Calculated properties

Task: estimate the r²SCAN+rVV10 result for hexagonal La₃ScBi₂Sb₃ in P6₃/mcm, No. 193.
Answer: E_f -1.2 eV per atom